Computed values

Crystal, Symmetry, Case, Functional, Remark, Result
Ga8P7As, Fmm2, "In substituting for Ga (site 4 of 4), 1 in 24", GGA-PBEsol, -, substitution energy 0.52 eV
Bi2Te2Se(100), "P2_1/m, No. 11", 12.3 Å film, HSE06, -, mean NN distance 2.871 Å; slab thickness d between the centres of the outermost atoms 11.29 Å; minimum atomic pair distance r_min 2.743 Å
Sc2Ta3C4(001), "C2/m, No. 12", 13.7 Å film, HSE06, -, workfunction 2.60 eV
In2S2Se(001), "C2/c, No. 15", 6.0 Å film, r²SCAN, -, E_surf 0.29 J/m²
K3Au3As2, R-3m, "Pb substituting for Au, 1 in 12", GGA-PBEsol, doubtful, M_tot per cell 0.333 μ_B; maximum spin magnetic moment on a single atom 0.084 μ_B
Pt2Ni(001), "I4_1/amd, No. 141", 17.1 Å film, r²SCAN, -, D(E) averaged from about 0.2 eV below to about 0.2 eV above E_F 1.096 states/eV per atom; spin polarisation in the vicinity of the Fermi level -57.87 %; maximum spin magnetic moment on a single atom 1.055 μ_B
Ag2Cu, P4/nmm, "(110) surface, 8.0 Å film", r²SCAN, -, workfunction 4.39 eV
In4AlBP4As2, "P1, No. 1", -, LDA, doubtful: it includes the strain energy of another functional's geometry, ΔH_mix relative to In2BP2As (Cm) and In2AlP2As (Cm) 1.345 meV per atom
TaV2MoO6, "P1, No. 1", -, SOGGA, doubtful, maximum spin magnetic moment on a single atom 2.005 μ_B
YHfSb(001), "P4/nmm, No. 129", 8.1 Å film, GGA-PBEsol, doubtful, D(E) averaged from about 0.2 eV below to about 0.2 eV above E_F 0.833 states/eV per atom
Ca3SiO, "Imma, No. 74", "C(O) center, 1 in 6", revPBE0, "doubtful: the moment doesn't fit the electron count, so bands are partly filled on this k-mesh", calculated energy gap between occupied and unoccupied states 0.000 eV; M_tot per cell 0.750 μ_B; maximum spin magnetic moment on a single atom 0.323 μ_B
Na2SrO2, "P-3m1, No. 164", "neutral V(Sr) center, 45-atom cell", LAK, -, M_tot per cell 2 μ_B; maximum spin magnetic moment on a single atom 0.232 μ_B